Computed values

r2SCAN molecular dynamics gives a recoiling N atom in hexagonal AlN (aluminum nitride) [P6_3mc] (wurtzite phase, primary knock-on atom with 4 Al nearest neighbors, 192-atom simulation cell, T = 0 K, initial velocity along [-0.79 -0.21 1 -0.34], 40° from the vector to a nearest neighbor, aimed 1.2 Å wide of the Al atom 1.5 Å ahead) (remark: not checked against measurements; from the kinematics of one head-on collision with a free atom) a minimum hydrogen ion kinetic energy to reach the recoil threshold for any stable defect of 113 eV, a minimum helium ion kinetic energy to reach the recoil threshold for any stable defect of 41.1 eV, a minimum boron ion kinetic energy to reach the recoil threshold for any stable defect of 28.9 eV, a minimum fluorine ion kinetic energy to reach the recoil threshold for any stable defect of 29.1 eV, a minimum argon ion kinetic energy to reach the recoil threshold for any stable defect of 36.9 eV and a minimum arsenic ion kinetic energy to reach the recoil threshold for any stable defect of 53.5 eV.